Simulation summary

When hydrogen interstitial in a-InGaZnO4 (168-atom model no. 5) is calculated with r2SCAN + transition-state theory (remark: a learned potential made the glass; not checked against measurements), the D(H⁺)/D(D⁺) at 100 °C is 2.1, the D(H⁺)/D(D⁺) at 200 °C is 1.7 and the D(H⁺)/D(D⁺) at 300 °C is 1.5.
We ran r2SCAN + transition-state theory on hydrogen interstitial defect in a-Ga-Zn-O, Ga/Zn = 1/5 (150-atom model no. 6) (remark: a learned potential made the glass; not checked against measurements) and found that its D(H⁺)/D(D⁺) at 100 °C is 1.9 and its D(H⁺)/D(D⁺) at 200 °C is 1.5.